First-principles data

Ziman's formula (on r²SCAN's electron-phonon coupling, with PBEsol's spin-orbit correction) gives tetragonal In3AuZr4 (#123) a phonon-limited TCR at room temperature (r2SCAN, including any SOC correction) of 0.352 % per K.